free-standing (011) slab of monoclinic (P21/c) Hf0.5Zr0.5O2 with 8 cation layers, Hf and Zr in alternate planes, with 2 × (O replaced by 2 F) on each face per 38 Å² cell | r2SCAN+rVV10 (remark: not checked against measurements) | γ_surf (mean of both faces, relative to the crystal and free HF and H2O at 0 K) -0.3 J m-2 | relative energy ΔE with the bulk m-phase (P21/c) and isolated HF and H2O at 0 K as reference states -101.6 meV per cation | ΔE_rxn per O exchanged for 2 F (clean-slab reference, HF consumed, H2O formed, negative if favored) -2.622 eV | magnitude of the vacuum-level step across the film 0.01 eV | ΔIP vs. bare film (bulk VBM reference, mean of both surfaces) 3.34 eV
free-standing (010) slab of monoclinic (P21/c) HfO2 with 6 cation layers, at -1.5% biaxial strain, bare | LDA on r2SCAN+rVV10 geometries (remark: not checked against measurements) | γ_surf (mean of both faces, relative to the equally strained crystal) 1.7 J m-2 | energy difference ΔE relative to the undeformed monoclinic (P21/c) bulk crystal 451.8 meV per cation | E_rel of the parent bulk at equal strain (ref. unstrained bulk m-phase, P21/c) -0.3 meV per cation | magnitude of the vacuum-level step across the film 0.00 eV
isolated slab with 8 metal-atom layers built from bulk P42/nmc ZrO2 in the (112) orientation, indexed on a 3.6 × 3.6 × 5.2 Å cell, with 5 H2O taken up on each face per 37 Å² cell | PBEsol on r2SCAN+rVV10 geometries (remark: the same calculation in r2SCAN+rVV10 missed its lab check; it may have no barrier to the lower form; only metastable) | γ_surf (mean of both faces, relative to the crystal and free H2O at 0 K) -0.8 J m-2 | adsorption energy per H2O relative to the bare film (negative if favorable) -1.116 eV
freestanding (100)-oriented brookite (Pbca) TiO2 film 6 cation layers thick, indexed on a 9.2 × 5.4 × 5.1 Å cell, at -2% biaxial strain, bare | PBEsol on r2SCAN+rVV10 geometries (remark: not checked against measurements) | γ_surf (mean of both faces, relative to the equally strained crystal) 1.2 J m-2 | magnitude of the vacuum-level step across the film 0.00 eV